Simulation summary

SevenNet-l3i5 (machine-learned potential) gives rhombohedral CaAgF3 [R3c] a C44 of 19.92 GPa, a ν_VRH of 0.360, an isotropic aggregate VP of 4.392 km/s, a shear sound speed (polycrystalline) of 2.051 km/s and a Debye temperature from elastic constants of 270.7 K.
r2SCAN predicts that Ti6Al2C [Fm-3m] (remark: doubtful: it includes the strain energy of another functional's geometry) has a formation enthalpy of -0.47 eV per atom.
PBEsol gives Zr substituting for Sc in Sc2Se [P63/mmc] (1 in 16) a substitution energy E_sub of 0.16 eV.
HSE06 predicts that the (11-20) surface plane of rhombohedral Ge3C [R-3m] (7.3 Å thick film) has a calculated VBM–CBM gap of 0.00 eV.
PBEsol+DMFT predicts that the (110) surface plane of cubic HfFeRhAl [F-43m] (8.6 Å thick film) has a maximum PM-phase persistent d-shell moment of 1.014 μ_B, a largest unscreened (instantaneous) d-shell local moment of 1.967 μ_B and a QP mass enhancement of 1.709.
PBEsol+SOC predicts that Ni_Zn in zincblende ZnSe (with 12.5% nickel) (remark: doubtful: the moment doesn't fit the electron count, so bands are partly filled on this k-mesh) has a net spin magnetic moment per cell of 1.857 μ_B, a maximum site-projected spin moment of 1.096 μ_B and a maximum on-site orbital magnetic moment (absolute value) of 0.139 μ_B.
PET-OMat-S (machine-learned potential) gives orthorhombic Ta5Mn [Cmmm] a Debye temperature from elastic constants of 232.6 K.
MACE-MPA-0 (machine-learned potential) predicts that the (110) surface plane of tetragonal Sc5MnCu4 [P4/mmm] (9.0 Å thick film) has a surface formation energy of 1.13 J m⁻².
r2SCAN gives the (100) surface plane of tetragonal Zr8Au [I4/mmm] (9.5 Å thick film) a surface formation energy of 1.81 J m⁻².
r2SCAN gives the (10-10) surface plane of rhombohedral Ag3AuSe2 [R32] (8.4 Å thick film) an ionization energy of 5.53 eV.
MGGAC predicts that triclinic Fe2Si8As3P5 [P1] (remark: doubtful) has a hole effective mass mh* harmonically averaged over directions of 2.154 m_e.
HSE06+D3(BJ) gives an ultrathin sheet of hexagonal TiTe2 [P6_3mc] (3-layer stack) a mean density of states in a window of roughly ±0.2 eV centred on EF of 0.310 states/eV per atom.
PBEsol gives the (10-10) surface of IrAl6Si2 [P-62m] (11.5 Å film) a mean density of states in a window of roughly ±0.2 eV centred on EF of 0.304 states/eV per atom.
LDA gives monoclinic ZrNi2Al5 [C2/m] a mean density of states in a window of roughly ±0.4 eV centred on EF of 0.303 states/eV per atom.
r2SCAN gives trigonal Ca3PtGa3Sn2 [P31m] a cell length a of 7.262 Å and a length of lattice vector c of 4.431 Å.
MACE-MPA-0 (machine-learned potential) predicts that Au_Ir (site 2 of 2) in hexagonal TiCrIr6 [P-6m2] (1 out of 18) has a substitution energy E_sub of 1.22 eV.